DFT results

HfWTe [P4/nmm] | r²SCAN+rVV10 | shear modulus of elasticity 48 GPa | modulus of elasticity in tension 119 GPa
MgCr2O4 [Cmcm] | r²SCAN+U | ρ_calc 4.87 g/cc | formation energy with respect to competing phases 97 meV per atom; vs lab value: MgCr2O4 (magnesiochromite, Fd-3m): density = 4.415 g/cm³ (X-ray density)